Computed values

LiTaSe<sub>3</sub> (Pnma, no. 62)
functional: DFT-HSE06
calculated energy band gap: 0.56 eV

La<sub>6</sub>O<sub>6</sub>SeS<sub>2</sub> (P-31m, no. 162)
functional: DFT-HSE06
calculated energy band gap: 3.86 eV

BaPb3O4 (Cmmm)
functional: DFT-HSE06
calculated energy band gap: 0.90 eV

Cd<sub>4</sub>SnSTe<sub>4</sub> (R-3m, no. 166), constrained to the Pb<sub>4</sub>SnSTe<sub>4</sub> lattice
functional: DFT-PBEsol
calculated energy band gap: 0.00 eV

Nb<sub>2</sub>S<sub>3</sub>Te, nanosheet, uniaxial Δa/a<sub>0</sub> = +1.6% at fixed transverse dimensions, with a the shortest lattice vector
functional: DFT-HSE06
calculated energy band gap: 0.00 eV

NiCu3Al8 (C222), at 12 GPa
functional: LAK
calculated energy band gap: 0.00 eV

DyAgCu<sub>4</sub> (F-43m, no. 216), biaxially strained by +2% in the (111) plane, cell otherwise fixed
functional: DFT-HSE06
calculated energy band gap: 0.00 eV

B-Ta<sub>2</sub>O<sub>5</sub>, +0.75% uniaxial deformation along [100]
functional: DFT-PBEsol
calculated energy band gap: 3.09 eV
experiment: unstrained Ta2O5 (phase not stated): band gap 4.0 eV (approximate)